We ran MACE-MPA-0 (machine-learned potential) on MoCo₄Pt [F4̄3m] ((001) biaxial strain, ε = +3%) and found that its energy relative to the unstrained cell is 21.60 meV/atom and its mean in-plane stress, positive in tension is 9.053 GPa. When CdCu₂ZnO₄ [Pmm2] (in the MgCu₂ZnO₄ lattice) is calculated with PBEsol+DMFT, the largest lasting moment of a d shell in the paramagnet is 0.829 μB and the largest instantaneous moment of a d shell is 0.934 μB. We ran r2SCAN meta-GGA on MnCo₃Al₂ [P3̄m1] and found that its formation energy is -0.45 eV/atom. We ran r2SCAN meta-GGA on Pd₅Cu [Cmmm] (+1.5% equibiaxial strain in (001), other strain components zero) (remark: doubtful: two programs disagree under PBEsol) and found that its energy relative to the unstrained cell is 7.310 meV/atom. When YGaO₃ [Imma] is calculated with r2SCAN meta-GGA, the electron effective mass is 0.46 m_e. We ran BLYP on BaBiCuS2Se [Cmcm] (remark: doubtful: it includes the strain energy of another functional's geometry) and found that its formation energy is -0.97 eV/atom. When ZrCoNiCu [Pmmm] is calculated with HSE06 hybrid DFT, the bulk modulus is 174 GPa. When LaAuCu₄ [F4̄3m] is calculated with GGA-PBEsol (remark: without LO-TO splitting), the highest zone-center phonon is 254 cm-1. We ran AM05 on AuCu2GaS4 [I-42m] (+2% biaxial strain in the (001) plane) and found that its density of states within about 0.2 eV of the Fermi level is 0.632 states/eV per atom. When HgZn₂Cd₂STe₄ [P1] is calculated with LC-ωPBE, the calculated band gap is 5.96 eV. We ran PET-OMat-S (machine-learned potential) on Cu3MnSe2S2 [Cmm2] (remark: without LO-TO splitting) and found that its highest zone-center phonon is 366 cm-1. When stannite-type Cu₂CdGeTe₄ ([001] axis strained uniaxially by +2%) is calculated with PET-OMat-S (machine-learned potential), the volume is 29.6 Å³/atom. We ran r2SCAN meta-GGA on In2B5P3As4 [R3m] (at 3 GPa) and found that its volume is 15.6 Å³/atom. We ran HISS on MgCdRh₈Zn₄Si₂ [I4/mmm] and found that its calculated band gap is 0.00 eV. When AgIn₅ [P4/mmm] is calculated with r2SCAN meta-GGA, the density of states within about 0.2 eV of the Fermi level is 0.407 states/eV per atom. We ran HSE06 hybrid DFT on LaIr₂GaSi [I4mm] and found that its density of states within about 0.2 eV of the Fermi level is 0.345 states/eV per atom. When Zr₃Se₂Te₄ [P3̄m1] ((0001) biaxial strain, ε = -1.5%) is calculated with r2SCAN+D3(BJ), the lattice constant a is 3.849 Å, the lattice constant c is 19.87 Å, the density is 6.137 g/cm³, the mean distance to the nearest neighbour is 2.822 Å, the shortest distance from Se to its first shell of neighbours is 2.705 Å and the longest distance from Se to its first shell of neighbours is 2.705 Å. We ran r2SCAN+D3(BJ) on 1T-zirconium disulphide [P3̄m1] and found that its density is 3.788 g/cm³, its mean distance to the nearest neighbour is 2.562 Å, its lattice constant a is 3.670 Å, its lattice constant c is 5.839 Å and its mean distance from the S site to its 3 nearest neighbours is 2.562 Å. Measurements on ZrS2 (P-3m1) find a density of 3.87 g/cm³ (hexagonal) and a = 3.662 Å (hexagonal). When ScB₂N₃ [Amm2] is calculated with r2SCAN meta-GGA (remark: doubtful), the hole mass (harmonic mean over directions) is 1.566 m_e. We ran HSE06 hybrid DFT on Nb₂TiVO₈ [Cmmm] and found that its formation energy is -2.83 eV/atom. When T′-lanthanum copper oxide [I4/mmm] (under +3.6% shear between [100] and [001]) is calculated with r2SCAN meta-GGA, the mean distance to the nearest neighbour is 2.203 Å, the shortest distance from O to its first shell of neighbours is 1.996 Å and the longest distance from O to its first shell of neighbours is 2.383 Å. When ScNi₄Zn [F4̄3m] (+1.5% equibiaxial strain in (001), other strain components zero) is calculated with SG4, the density of states within about 0.2 eV of the Fermi level is 0.679 states/eV per atom. When CsRb3Gd4S8 [R-3m] (on the lattice of CsRb3Gd4Se8) is calculated with HSE06 hybrid DFT, the bulk modulus is 25 GPa. We ran HSE03 on MgIn₂Se₂Te₂ [C2] (remark: doubtful) and found that its hole mass (harmonic mean over directions) is 0.323 m_e.